We ran WC on Tl2MnSnTe4 (I-42m) and found that its magnetic moment is 0.0 μB per atom.
When CoAu5 (P4/mmm) is calculated with OFR2, the magnetic moment is 0.3 μB per atom.
When Ru2RhCo4Ni (P4/mmm) is calculated with HLE17, the magnetic moment is 1.5 μB per atom.
We ran HSEsol on In3Co2Mn (No. 123) and found that its magnetic moment is 1.2 μB per atom.
We ran r²SCAN on Ni3Co3Fe (No. 176) (biaxial ε_∥ = -2.4%, (0001) plane) and found that its magnetic moment is 1.4 μB per atom.
When SnRh2U2 (No. 127) (biaxial ε_∥ = +1.5%, (001) plane) is calculated with GGA-PBEsol, the magnetic moment is 0.5 μB per atom.
We ran r²SCAN on In3Fe2 (No. 164) (biaxial ε_∥ = +2%, (0001) plane) and found that its magnetic moment is 1.0 μB per atom.
When RuPbO3 (No. 62) is calculated with GGA-PBEsol, the magnetic moment is 0.2 μB per atom.
We ran r²SCAN+rVV10 on CoV4Nb (No. 216) and found that its magnetic moment is 0.4 μB per atom.
When PdNi3La4O10 (No. 2) is calculated with r²SCAN, the magnetic moment is 0.2 μB per atom.
When Co7W (No. 139) is calculated with LDA+SOC, the magnetic moment is 0.8 μB per atom.
We ran r²SCAN on CuNi7N2 (No. 123) (lattice fixed to that of Mn7CuN2) and found that its magnetic moment is 0.4 μB per atom.
When CoNi (P4/nmm) is calculated with r²SCAN, the magnetic moment is 1.3 μB per atom. In the lab, CoNi (Fm-3m) shows a saturation moment per atom of 1.2 μB (extrapolated to 0 K and infinite field, magnetic induction).
When RuHf3Sr4O12 (No. 123) is calculated with BEEF-vdW, the magnetic moment is 0.0 μB per atom.
We ran PBEsol+SOC on Ir8Fe (No. 139) and found that its magnetic moment is 0.2 μB per atom.
When NiMnCo2Ru4 (No. 38) is calculated with r²SCAN (remark: doubtful), the magnetic moment is 0.2 μB per atom.
We ran HSE on TiWAl10 (P312) (+1% biaxial strain in the (0001) plane) (remark: doubtful) and found that its magnetic moment is 0.1 μB per atom.
When Al3NiFe2 (No. 123) is calculated with rev-vdW-DF2+SOC, the magnetic moment is 0.1 μB per atom.
We ran HSE on B20 chromium monogermanide (No. 198) (-1.5% uniaxial strain parallel to [111]) and found that its magnetic moment is 1.0 μB per atom.
We ran r²SCAN+SOC on AuPrO3 (No. 167) and found that its magnetic moment is 0.4 μB per atom.
When Ti2Si2O7 (No. 12) (+2.25% uniaxial strain parallel to [010]) is calculated with GGA-PBEsol, the magnetic moment is 0.2 μB per atom.
We ran DFT-LDA on MnFeHfGa2 (I-4m2) and found that its magnetic moment is 0.8 μB per atom.
When Co5Ru (No. 65) is calculated with HISS (remark: doubtful: the cell isn't fully relaxed), the magnetic moment is 2.0 μB per atom.
We ran WC on CdFe2Ti (No. 123) (remark: doubtful) and found that its magnetic moment is 0.7 μB per atom.